{"formula": "gas-phase reaction Ni(acnac)2 → Ni(acnac) + acnac", "case": "acnac: 4-methylamino-3-penten-2-onato", "xc": "a collision-limit estimate on PBE0-D3(BJ)", "remark": "not checked against measurements; a ground state's spin is unsure", "upper bound on log10(k∞/s⁻¹) at 200 °C": -18.9, "upper bound on log10(k∞/s⁻¹) at 300 °C": -11.9, "upper bound on log10(k∞/s⁻¹) at 400 °C": -7.1}
{"formula": "4H-SiC", "sg": "P63mc", "case": "interstitial H, net spin 1 μB at charge 0 and 0 μB at charge -1, in a metastable form at charge -1", "xc": "HSE06", "remark": "one charge is never the lowest (negative U); such values missed their lab check", "ΔE_rel at q = 0, initial geometry q = -1 [eV]": 0.64, "Huang-Rhys parameter for charge state 0, from the relaxed geometry of charge state -1": 9.5, "effective phonon frequency ħΩ for charge state 0 in the 0/-1 configuration coordinate diagram [meV]": 63, "ΔE_rel at q = -1, initial geometry q = 0 [eV]": 0.72, "Huang-Rhys parameter for charge state -1, from the relaxed geometry of charge state 0": 9.7, "effective phonon frequency ħΩ for charge state -1 in the 0/-1 configuration coordinate diagram [meV]": 70}
{"formula": "melt-quenched amorphous InGaZnO₄ (quench rate 3 K/ps)", "case": "O atom (bonded to 1 In and 2 Ga; 2.91 Å from the defect) at interstitial H (charge -1; as a hydroxyl; nearest metals Ga at 2.3 Å, Ga at 2.5 Å, In at 2.7 Å, In at 2.9 Å and Ga at 2.9 Å)", "xc": "HSE06 on r2SCAN geometries", "remark": "such values missed their lab check; a learned potential made the glass; it may ionize in a larger cell; metals trap two of the electrons, and in HSE06 such forms are almost never as stable as charge +1; includes a lasting rearrangement of the glass", "¹⁷O quadrupolar coupling constant C_Q [MHz]": 6.13}
{"formula": "N on O's site with added H near the interface of amorphous Al2O3 on bixbyite In2O3(001)", "case": "0.1 Å into the bixbyite In2O3 from interface 1", "xc": "r²SCAN", "remark": "one site in one model; includes a wider rearrangement of the stack; the passivant doesn't stay bonded at the defect; not checked against measurements", "binding energy (positive if bound) relative to interstitial H 7.3 Å into the bixbyite In2O3 (Fermi level at the VBM of bixbyite In2O3) [eV]": -0.21}
{"formula": "gas-phase ion-pair formation e⁻ + Nb(O)Me3 → NbMe3⁺ + O⁻ + e⁻", "xc": "B2GP-PLYP-D3(BJ)//ωB97X-D3(BJ)", "remark": "not checked against measurements", "thermochemical threshold at 0 K [eV]": 13.24}
{"formula": "MoF₂Cl₃⁻ + Cl dissociation channel of electron attachment to an isolated MoF₂Cl₄ molecule", "xc": "B2GP-PLYP-D3(BJ)//ωB97X-D3(BJ)", "remark": "not checked against measurements", "thermochemical threshold at 0 K [eV]": -2.12}
{"formula": "gas-phase dissociative electron attachment e⁻ + SiH2(OMe2) → SiH(OMe2) + H⁻", "xc": "B2GP-PLYP-D3(BJ)//ωB97X-D3(BJ)", "remark": "not checked against measurements", "thermochemical threshold at 0 K [eV]": 2.72}
{"formula": "boron impurity at the CSL Σ3 (111)[1-10] symmetric tilt boundary in face-centred cubic iridium", "case": "solute concentration at the boundary of 1 atom/0.77 nm²", "xc": "RPBE", "remark": "only its sign in r2SCAN was checked against measurements", "Rice-Wang change in work of separation per solute atom, solute at its most stable site on either fracture surface (negative if embrittling) [eV]": -1.12}
{"formula": "Si(100)-(2×1) bearing one H and one OH per dimer, with the OH groups lined up along one side of the row", "case": "etch step (*Si)2(*SiH)Si(OH) + HBr(g) → (*Si)2(*SiH)SiBr + H2O(g) (HBr replacing OH), surface area of 1.18 nm² per cell", "xc": "ωB97M-V//r2SCAN+rVV10 with a CCSD(T) cluster correction", "remark": "r2SCAN+rVV10 missed its lab check on barriers; a higher saddle may lie on the way; the saddle covers only a later part of the step", "E_a from the initial state of the path [eV]": 0.49, "energy of the transition state relative to the isolated reactants [eV]": 0.13, "highest overall barrier between any state and a later state, with the desorption step counted [eV]": 0.49}
{"formula": "Cl-doped SnO₂ (P42/mnm, 1.04% of O sites substituted, 5.7×10²⁰ cm⁻³)", "case": "periodically repeated neutral impurities of C_2v symmetry, r2SCAN lattice of the pure host, spin-orbit coupling not included", "xc": "LAK on r2SCAN geometries", "remark": "the same calculation in HSE06 missed its lab check; another form is close in energy, and other methods may prefer it", "calculated bandgap shift upon doping, measured between the host-like band edges [eV]": 0.002}
{"formula": "amorphous oxide of Ga and Zn in the atomic ratio 5:1", "case": "O atom (neighbours Ga at 1.78 Å (which has 4 O), Ga at 1.82 Å (4 O); 2.51 Å from the defect) at an O vacancy holding two H (charge +1; as unbonded H and H on metal; the missing O was bonded to 3 Ga; nearest metals Ga at 1.7 Å, Ga at 2.1 Å, Ga at 2.5 Å, Ga at 3.0 Å and Ga at 3.4 Å)", "xc": "LAK on r2SCAN geometries", "remark": "a learned potential made the glass; this form is never the stable one in HSE06", "isotropic ¹⁷O hyperfine constant a_iso [MHz]": -14.3, "smallest-magnitude ¹⁷O A-tensor principal component [MHz]": -0.7, "intermediate-magnitude ¹⁷O A-tensor principal component [MHz]": -1.2, "principal value of A(¹⁷O) with the largest magnitude [MHz]": -41.1}
{"formula": "aqueous cleavage of the Si-O bond of Si(CH3)-O at a corner of the cage Si4O6, whose other corners bear H (a cluster model of a low-k organosilicate) by HF", "case": "1 M etchant, 3 more waters treated explicitly, associative channel", "xc": "PBE0-D3(BJ)/SMD//B3LYP-D4", "remark": "this method missed its lab check; in ωB97M-V/SMD it lies below a neighboring minimum, so is no barrier from that side", "ΔG(TS2, Si–O cleavage + 2 H transfers) vs. separated reactants at 25 °C [kJ/mol]": 46.5}
{"formula": "surface reaction Al(CH₃)₃Cl(ads) + WCl₄(ads) → Al(CH₃)₂Cl(ads) + W(CH₃)Cl₄(ads) on W(110)", "xc": "r2SCAN+rVV10//rev-vdW-DF2", "remark": "this method puts whole depositions too far uphill; a bond is so stretched that an adsorbate may be little more than its pieces", "energy of reaction with all species adsorbed separately [eV]": 0.45}
{"formula": "NiSi₂(111) surface reaction SiClN(C(CH₃)(NCH(CH₃)₂))(CH(CH₃)₂) → iPr-amd + SiCl (Si termination, all species adsorbed)", "case": "iPr-amd: N,N'-diisopropylacetamidinate", "xc": "r2SCAN+rVV10//rev-vdW-DF2", "remark": "not checked against measurements", "energy of reaction with all species adsorbed separately [eV]": 0.11}
{"formula": "zinc blende AlN co-doped with 16.7% Ca and 8.33% Ta on the cation sites", "case": "unstressed, disorder represented by a single Al₃₆Ca₈Ta₄N₄₈ quasirandom cell", "xc": "r2SCAN+rVV10", "average Bader charge of Al [e]": 2.48, "average Bader charge of Ta [e]": 2.47, "average Bader charge of Ca [e]": 1.42, "average Bader charge of N [e]": -2.30}
{"formula": "hydroxylated α-cristobalite SiO₂(101) with 4.9 single silanols per nm²", "case": "reaction O-SiMe3* + HfCl4 → O-HfCl3* + SiMe3Cl (inhibitor's displacement; following O-H* + SiMe3(NMe2) → O-SiMe3* + HNMe2; the grafted Si is bonded to one O of the surface), A = 1.63 nm² per surface cell", "xc": "RPBE//r2SCAN+rVV10", "remark": "not checked against measurements", "E_a (relative to the adsorbed state) [eV]": 2.63, "apparent activation energy (TS relative to the separated reactants) [eV]": 2.78, "ΔE‡_rev (adsorbed products) [eV]": 1.98, "energetic span δE, max(E_j − E_i) with state j after state i, desorption included [eV]": 2.78}
{"formula": "SnH₂Cl⁺ + H + 2e⁻ channel in electron ionization of gaseous SnH₃Cl", "xc": "B2GP-PLYP-D3(BJ)//ωB97X-D3(BJ)", "remark": "not checked against measurements", "thermochemical threshold at 0 K [eV]": 10.88}
{"formula": "RuAl", "sg": "Pm-3m", "case": "in biaxial tension in (111), equal strains in the plane, free along its normal", "xc": "r²SCAN", "remark": "run without spin, though a magnetic state lies lower at the highest stress; past the first instability in r2SCAN", "average biaxial true stress at 22% equibiaxial strain [GPa]": 36.8, "average biaxial true stress at 24% equibiaxial strain [GPa]": 36.0}
{"formula": "Mn segregated at the Σ7 (321)[-111] symmetric tilt grain boundary in fcc Rh", "case": "replacing Rh at the most open boundary site, coverage of one solute atom per 0.81 nm²", "xc": "r²SCAN", "remark": "this method missed its lab check", "segregation energy relative to a substitutional site in bulk Rh (negative = favorable segregation) [eV]": -0.04}
{"formula": "niobium nitride (NbN)", "sg": "Fm-3m", "case": "under (111)[11-2] shear, all other stress components relaxed", "xc": "r²SCAN", "remark": "in r2SCAN the structure is unstable, or nearly so, even before it's strained", "length of the most stretched Nb–N bond at 10.5% shear strain [Å]": 2.244}
{"formula": "tantalum (Ta)", "sg": "Im-3m", "case": "substrate-free layer, 1.15 nm thick, parallel to the (111) plane, conduction along [10-1] at 300 K, 12 atomic planes thick", "xc": "RPBE on rescaled r2SCAN geometries", "remark": "not checked against measurements; functionals differ widely on its moments", "ballistic conductance divided by width (G_b/W) [G₀/nm]": 8.27, "G_ballistic/A [×10¹⁵ S/m²]": 0.554, "ballistic conductance per area normalized to the bulk value": 0.329, "electrical conductivity normalized to the bulk value for the same constant relaxation time": 0.121}
{"formula": "the reaction cyclo[CH(SiH)CHCHCHCH]* → cyclo[CH(Si)CHCHCHCH]* + H* on Sc/Si-terminated ScSi(010) (axes c < a < b)", "xc": "rev-vdW-DF2", "remark": "not checked against measurements; the program warned about an electronic state", "energy of reaction with all species adsorbed separately [eV]": -0.13}
{"formula": "nickel monoaluminide (NiAl)", "sg": "Pm-3m", "case": "Mo diffusing by the vacancy mechanism, Ni-site substitutional–vacancy pair, vacancy also on the Ni site", "xc": "optB86b-vdW on r2SCAN geometries", "remark": "not checked against measurements", "solute–vacancy binding enthalpy at 0 K (positive when the pair is bound) [eV]": 0.10}
{"formula": "shorted parallel-plate capacitor made of (0001)-oriented WZ Ga₀.₆₇Sc₀.₃₃N and (111)-oriented, titanium-terminated TiN electrodes", "case": "monodomain film with 8 cation planes, chemically ordered with the minority cation in zigzag chains, lattice mismatch taken up by straining the rocksalt TiN", "xc": "r2SCAN+rVV10", "remark": "not checked against measurements", "principal strain ε_min of the electrode constrained to the film lattice (negative if compressive) [%]": -4.1, "maximum principal strain of the electrode matched to the film (tensile positive) [%]": -4.1}
{"formula": "polar orthorhombic (Pca21) ZrO2 with Ge on 6.25% of the cation sites", "case": "(001) film at -1% biaxial strain, one quasi-random Zr30Ge2O64 cell", "xc": "r2SCAN+rVV10", "remark": "not checked against measurements", "a-axis length [Å]": 5.243, "b-axis length [Å]": 4.992, "lattice constant c [Å]": 5.100}
{"formula": "ruthenium (Ru)", "sg": "P6₃/mmc", "case": "migration of the C interstitial, rate-limiting transition state for 3D diffusion, C adjacent to 4 Ru", "xc": "r²SCAN", "q_Bader(C) [e]": -0.68, "C Bader volume [Å³]": 7.2}
{"formula": "copper (Cu)", "sg": "Fm-3m", "case": "substrate-free layer, 0.62 nm thick, parallel to the (111) plane, 3 atomic layers thick, top surface covered by an ordered oxygen overlayer at 9 atoms nm⁻², T = 300 K, current ∥ [1-21]", "xc": "r²SCAN", "remark": "not checked against measurements; magnetic here, unlike the bulk, perhaps spuriously; functionals differ widely on its moments", "ballistic conductance per unit width at E − E_F = -0.2 eV [G₀/nm]": 6.03, "ballistic conductance per unit width at E − E_F = -0.1 eV [G₀/nm]": 6.26, "ballistic conductance per unit width at E − E_F = +0.1 eV [G₀/nm]": 5.85, "ballistic conductance per unit width at E − E_F = +0.2 eV [G₀/nm]": 6.36}
{"formula": "wurtzite-type AlN with strontium substituted on 8.33% and titanium on 8.33% of the cation sites", "case": "zero external stress, random alloy modelled by one Al₄₀Sr₄Ti₄N₄₈ SQS, no domain walls", "xc": "HSE06", "remark": "not checked against measurements", "stress-form piezoelectric constant (e33) [C m⁻²]": 1.48, "stress-form piezoelectric constant (e31) [C m⁻²]": -0.47, "stress-form piezoelectric constant (e15) [C m⁻²]": -0.35, "e31,f [C m⁻²]": -1.03}
{"formula": "transition state of the gas-phase oxidative addition Rh(C2H4)Cp + NH3 → RhH(C2H4)(NH2)Cp", "case": "on the S = 0 spin surface", "xc": "ωB97X-D3(BJ)", "magnitude of ν_imag [cm⁻¹]": 973, "Hirshfeld charge of the first reactant fragment [e]": 0.15}
{"formula": "Si(nPr)(OMe)3 adsorbed on bare α-MoO3(010)", "case": "coverage 0.77 × 10¹⁴ cm⁻², molecular state", "xc": "r2SCAN+rVV10", "remark": "not checked against measurements; at best metastable, as a reacted form is lower in r2SCAN+rVV10", "E_ads (negative for stable adsorption) [eV]": -0.54}
{"formula": "antiparallel-stacked bilayer SnS₂ (AbC CbA)", "case": "in-plane lattice strained -2% along both axes, site letters run upward, cations lowercase and anions uppercase", "xc": "HSE06-D3(BJ) on r2SCAN+rVV10 geometries", "remark": "not checked against measurements; sensitive to the layer spacing, which this method didn't relax", "energy difference relative to the AbC AcB stacking configuration [meV per unit cell]": 102.54}
{"formula": "MoS₂ monolayer with an H adatom density of 5.7 nm⁻²", "case": "removal of one surface atom as SH(g), surface area of 1.40 nm² per cell", "xc": "rev-vdW-DF2//r2SCAN+rVV10", "remark": "not checked against measurements; an upper bound; this coverage is unstable against its neighbours, or a lower structure was missed", "energy cost of removal at the easiest site found, with any ligands abstracted from the surface [eV]": 0.45}